Computed values

Hf2TiSiO8 (space group I-4m2), Sb substituting for Ti, 1 in 4 by r2SCAN => net spin moment of the cell 1 μB, largest spin moment on one atom 0.139 μB
Rb3AuSn4 (space group Pmmn), Ni substituting for Au, 1 in 4 by r2SCAN => net spin moment of the cell 0.996 μB, largest spin moment on one atom 0.565 μB
WMoS3Se (space group P-6m2), V substituting for W (site 2 of 2), 1 in 6 by r2SCAN (remark: doubtful) => net spin moment of the cell 0.213 μB, largest spin moment on one atom 0.154 μB
silicon(IV) oxide (space group P1, #1), Fe on the Si site (site 4 of 4), 1 in every 8 substituted by LDA => net spin moment of the cell 4 μB, largest spin moment on one atom 2.985 μB
GeHfO8Ti2 (space group Pmm2, #25), N on the O site (site 6 of 8), 1 in every 32 substituted by PBEsol => net spin moment of the cell 1 μB, largest spin moment on one atom 0.662 μB
thortveitite-type scandium digermanate, P on the Ge site, 1 in every 6 substituted by r2SCAN => net spin moment of the cell 1 μB, largest spin moment on one atom 0.192 μB
Al4GaN5 (space group Cm, #8), neutral missing N atom (site 2 of 5), 50 atoms per supercell by PBEsol => net spin moment of the cell 1 μB, largest spin moment on one atom 0.065 μB
Co2NiRb2S4 (space group Fmmm, #69), Pd on the Ni site, 1 in every 4 substituted by PBEsol => net spin moment of the cell 8 μB, largest spin moment on one atom 0.908 μB
Ba6S5Te (space group C2/m), neutral H interstitial, 36-atom cell by r2SCAN => net spin moment of the cell 1 μB, largest spin moment on one atom 0.300 μB
α-technetium(III) chloride, Te on the Cl site (site 2 of 3), 1 in every 18 substituted by HSE06 => net spin moment of the cell 1 μB, largest spin moment on one atom 1.554 μB
Al2Cu2SSe3 (space group C2, #5), Sb on the Se site (site 2 of 2), 1 in every 18 substituted by r2SCAN+D3(BJ) => net spin moment of the cell 1 μB, largest spin moment on one atom 0.176 μB
GdInO3 (space group Pnma), neutral In-on-Gd antisite, 40-atom cell by r2SCAN => net spin moment of the cell 49 μB, largest spin moment on one atom 6.757 μB
orthorhombic magnesium germanium nitride (space group Pna21, #33), Ir on the Ge site, 1 in every 8 substituted by mBEEF => net spin moment of the cell 1 μB, largest spin moment on one atom 0.442 μB
BaMnO6Pt (space group P312, #149), neutral missing Ba atom, 54 atoms per supercell by r2SCAN+rVV10 => net spin moment of the cell 4 μB, largest spin moment on one atom 2.344 μB
Pb8S5Se3 (space group P2/m), P substituting for Se (site 1 of 2), 1 in 6 by AM05 (remark: doubtful) => net spin moment of the cell 0.130 μB, largest spin moment on one atom 0.019 μB
Bi2O2S3Sr2 (space group C2/m, #12), P on the O site, 1 in every 6 substituted by r2SCAN => net spin moment of the cell 1 μB, largest spin moment on one atom 0.511 μB
monoclinic wolframite scandium orthoniobate, Na on the Nb site, 1 in every 4 substituted by PBEsol => net spin moment of the cell 4 μB, largest spin moment on one atom 0.667 μB
Se2TeY2 (space group Immm, #71), Sb on the Te site, 1 in every 7 substituted by PBEsol => net spin moment of the cell 1 μB, largest spin moment on one atom 0.436 μB
kesterite-type Cu2GeTe4Zn, Co on the Zn site, 1 in every 4 substituted by LDA (remark: doubtful: the moment doesn't fit the electron count, so bands are partly filled on this k-mesh) => net spin moment of the cell 2.731 μB, largest spin moment on one atom 1.951 μB
Ca2NbN3 (space group Cmc21), C substituting for N (5-fold site), 5.56% C by r2SCAN => net spin moment of the cell 1 μB, largest spin moment on one atom 0.473 μB
lithium fluoride, neutral Li interstitial, 32 atoms per supercell by PBEsol => net spin moment of the cell 1 μB, largest spin moment on one atom 0.032 μB
Ba2LaO6Ru (space group R-3, #148), W on the Ba site, 1 in every 8 substituted by PBEsol (remark: not the ground state) => net spin moment of the cell 8 μB, largest spin moment on one atom 1.200 μB
NiO6OsTl2 (space group Fm-3m, #225), In on the Ni site, 1 in every 4 substituted by r2SCAN (remark: not the ground state) => net spin moment of the cell 6.985 μB, largest spin moment on one atom 1.754 μB
MgO3V (space group Cmcm, #63), Mo on the Mg site, x_Mo = 25% by PBEsol (remark: doubtful: the cell isn't fully relaxed) => net spin moment of the cell 6.297 μB, largest spin moment on one atom 1.735 μB